DFT (PBEsol) gives ScHfSnN in P63mc a formation energy of -1.3 eV per atom. r2SCAN meta-GGA gives BaLaTi2O5 (barium lanthanum titanium oxide) in P4/mmm, no. 123 a formation energy of -3.3 eV per atom. WC predicts that Cu5Sn2 intermetallic in P4/mmm, no. 123 (remark: doubtful: it includes the strain energy of another functional's geometry) has a formation energy of 0.2 eV per atom. AM05 predicts that MnCoPtAu intermetallic in Pmmm, no. 47 (remark: not the ground state; doubtful: it includes the strain energy of another functional's geometry) has a formation energy of 0.0 eV per atom.